| Crystal | Symmetry | Case | Functional | Remark | Result |
|---|---|---|---|---|---|
| CaGe4O9 | C2 | -1% biaxial strain in the (010) plane | PBEsol | - | theoretical smallest direct gap 3.284 eV |
| tetragonal Fe<sub>2</sub>RuAl<sub>3</sub> | P4/mmm | - | HSEsol | doubtful: it relaxed to a cell whose proportions differ from the given one's by over 8% | net moment 0.82 μB/atom |
| hexagonal Lu<sub>3</sub>Y<sub>2</sub>GaN<sub>6</sub> | P-6m2 | with the lattice vectors of Sc<sub>3</sub>Y<sub>2</sub>GaN<sub>6</sub> | DSH | - | theoretical smallest direct gap 2.832 eV |
| BaInAlGe2 | P3m1 | - | PBEsol | - | energy of formation -0.36 eV/atom |
| tetragonal ordered Mg<sub>0.4</sub>Zn<sub>0.6</sub>S | I-4m2 | with the lattice vectors of Mg<sub>2</sub>Zn<sub>3</sub>Se<sub>5</sub> | r2SCAN | - | theoretical band gap 2.46 eV |
| InGa6P5As2 | R3m | -2.25% uniaxial strain along [11-20] | HSE06 | - | theoretical smallest direct gap 1.179 eV; energy relative to the unstrained cell 4.671 meV/atom; uniaxial stress, positive in tension -3.079 GPa |
| tetragonal BaIrGe | P4/nmm | (001) in-plane biaxial strain of +3%, no out-of-plane cell relaxation | PBEsol | - | lowest optical phonon at the zone centre (negative if imaginary) 66.68 cm⁻¹ |
| Y2O2Te | I4/mmm | at 10 GPa | r2SCAN | - | volume 17.4 Å³/atom |